Compound  Case  Theory  Remark  Ionization energy [eV]
WMoO₆  two-dimensional crystal  r2SCAN  doubtful  8.56
Sn₃V₂O₈  two-dimensional crystal, strained +3.6% along both in-plane axes  PBE  -  5.66
WTe₂  two-dimensional crystal  r2SCAN  -  4.86
SnSSe  two-dimensional crystal, uniaxial strain of -2.4% parallel to the shortest primitive vector  optB88-vdW  doubtful  6.71
Ge2MoCrTe6  sheet, +2% uniaxial strain in its plane, at right angles to a shortest lattice vector  rVV10  -  5.13
BiSbTe₃  two-dimensional crystal  PBE+D3  -  5.25
MgCl₂  two-dimensional crystal, at the lattice parameters of MgBr₂  PBEsol  -  8.16
GaSe  two-dimensional crystal  PBEsol  -  5.88
HfZr₂S₆  two-dimensional crystal, uniaxial strain of +1.5% in the sheet plane, transverse to the shortest primitive vector  LDA  -  6.51
GeS  two-dimensional crystal, strained +1.5% along both in-plane axes  PBE  -  5.14
WS₂  two-dimensional crystal, uniaxial strain of +0.5% in the sheet plane, transverse to the shortest primitive vector  HSE06@PBE  -  5.89
Sb6STe8  sheet, +1.6% biaxial strain in its plane  HSE03  -  5.20
GeBi₂Te₄  two-dimensional crystal  LDA  doubtful  5.46
GeSe  two-dimensional crystal, strained +1.5% along both in-plane axes  PBE  -  4.76
Mo₂SeTe₃  two-dimensional crystal, uniaxial strain of +1% parallel to the shortest primitive vector  PBEsol  doubtful  5.15
Ge2SSe  sheet, -1.2% biaxial strain in its plane  LDA  doubtful  4.75